Task: estimate the DFT-r2SCAN result for Li$_3$VSe$_4$ (space group P-43m, #215).
Answer: enthalpy of formation -1.13 eV per atom

Task: estimate the DFT (LDA) result for Ba$_2$MgB$_2$O$_6$ (space group R-3m, #166).
Answer: enthalpy of formation -3.09 eV per atom

Task: estimate the DFT (LDA) result for NaPt3B (space group P6/mmm).
Answer: enthalpy of formation -0.43 eV per atom

Task: estimate the BEEF-vdW result for ScSbSeTe$_2$ (space group C2/m, #12).
Answer: enthalpy of formation -0.81 eV per atom

Task: estimate the PET-OMat-S (machine-learned potential) result for VW$_2$ (space group I4/mmm, #139).
Answer: enthalpy of formation -0.09 eV per atom

Task: estimate the PET-OMAD-S (machine-learned potential) result for CdScS$_2$ (space group R-3m, #166).
Answer: enthalpy of formation -1.20 eV per atom

Task: estimate the LAK result for NbAu (space group Cmme).
Answer: enthalpy of formation -0.12 eV per atom

Task: estimate the DFT-PBEsol result for ZrSnO4 (space group Pc).
Answer: enthalpy of formation -2.59 eV per atom